First-principles data

Compound	System	Theory	Remark	Binding energy Eb of the oxygen 1s level with respect to the vacuum level of the surface without adsorbates (calibrated to one measured line) [eV]	Binding energy offset of the oxygen 1s photoemission peak from the substrate's own peak [eV]
hydroxylated m-HfO2(-111) surface with terminal OH, bridging OH and H2O coverages of 2.3, 2.3 and 2.3 nm⁻²	O atom (bonded to C; accepting an H bond from O; one of 5 alike) of intact adsorbed Mo(CO)6, surface coverage 0.76 nm⁻²	PBEsol ΔSCF on r2SCAN+rVV10 geometries	its lab check passed, but had no case like this	539.26	4.38